| compound | case | functional | remark | ¹⁷O C_Q [MHz] |
|---|---|---|---|---|
| indium gallium oxide (amorphous, 1 In per 1 Ga) | O atom (bonded to 2 In and 1 Ga at 1.81 to 2.23 Å), defect-free, quenched sample 8 | LAK on r²SCAN geometries | such values missed their lab check; a learned potential made the glass | 3.79 |